First-principles data

F$_{6}$KPd$_{2}$ in R$\bar{3}$ | HSE06 | computed least direct gap 2.27 eV | density 4.27 g/cm³ | energy above competing phases 50 meV/atom
HPd$_{3}$Tl in Pm$\bar{3}$m | r2SCAN | shear modulus 51 GPa | Young's modulus 137 GPa
F$_{6}$H$_{2}$NaO$_{6}$P$_{3}$ in C2/c | the Bethe-Salpeter equation (on r2SCAN's bands) | binding energy of the lowest singlet exciton by the Bethe-Salpeter equation 2.130 eV | height of the first bright exciton above the lowest singlet 82 meV | separation of the lowest singlet from the first that isn't dark 7 meV | total oscillator strength of the first bright exciton 0.25 per nm³ | best-polarised oscillator strength of the first bright exciton 0.7 per nm³ | height of the lowest singlet exciton above the lowest triplet 399.6 meV
K$_{4}$Rb$_{2}$S$_{3}$ in Amm2 | r2SCAN+rVV10 | volume 31 Å³/atom
BrCl in P-1 | r2SCAN+rVV10 | density 3.31 g/cm³ | energy above competing phases 81 meV/atom | cohesive energy 1.45 eV/atom
Co$_{2}$Ga in P6$_{3}$/mmc | PBE | volume 12 Å³/atom
MnAlO2(OH)2 in Pm | r2SCAN | formation energy -2.0 eV/atom
O$_{6}$Sc$_{2}$SrTh in Pmn2$_{1}$ | r2SCAN | formation energy -3.8 eV/atom